| formula | space group | theory | remark | formation enthalpy [eV atom⁻¹] |
|---|---|---|---|---|
| LaPdGa | Imm2, #44 | vdW-DF-cx | doubtful: it includes the strain energy of another functional's geometry | -0.84 |
| SrHfPdAs2 | I-4m2, #119 | HSE06 | - | -1.13 |
| W3Ge2Si4 | C222, #21 | OFR2 | doubtful: it includes the strain energy of another functional's geometry | -0.07 |
| Sr3CaAu2Sb2 | P-4m2, #115 | SOGGA | - | -0.84 |
| SrCaMgSe3 | C2/c, #15 | r2SCAN+D3(BJ)-ATM | - | -2.02 |
| FeSi-type CoGe | - | HSE06 | - | 0.08 |
| K2CdSnS4 | I-42m, #121 | r2SCAN | - | -1.05 |
| Y2Ni2Sn | Immm, #71 | SevenNet-l3i5 (machine-learned potential) | - | -0.61 |
| LuScZnIn | I4/mmm, #139 | PET-OMAD-S (machine-learned potential) | - | -0.42 |
| In5N2As3 | I-4m2, #119 | LDA | doubtful: it includes the strain energy of another functional's geometry | -0.05 |
| AuGaS2 | I-42d, #122 | PET-MAD-S 1.6 (machine-learned potential) | - | -0.46 |
| Li2PbSSe2 | Cmc21, #36 | PBEsol+D3 | - | -0.68 |
| Sr2PtGe | Amm2, #38 | PET-OMAD-S (machine-learned potential) | - | -0.74 |
| ordered Ta0.5Nb0.5Si2 | Cm, #8 | WC | doubtful: it includes the strain energy of another functional's geometry | -0.16 |
| La2Ag2SiZn | P3m1, #156 | r2SCAN | - | -0.44 |
| HfSn2S4Se2 | P-3m1, #164 | r2SCAN | doubtful: it includes the strain energy of another functional's geometry | -0.91 |
| LaLu3Co4Si4 | I4mm, #107 | HSE06 | - | -0.61 |
| WMoSi2 | P-6m2 | PBEsol | - | -0.25 |
| MgHN | Ama2, #40 | RPA@r2SCAN | - | -0.69 |
| NaAgBr6 | R-3, #148 | r2SCAN | - | -0.46 |
| Sr2Ca2I3Br5 | Cm, #8 | rVV10 | - | -2.23 |
| Ba2H3Cl | P-3m1, #164 | r2SCAN | - | -1.25 |
| CaMg6Y | P-6m2 | PBEsol | - | -0.07 |
| KClF2 | P63/mmc, #194 | LDA | - | -2.15 |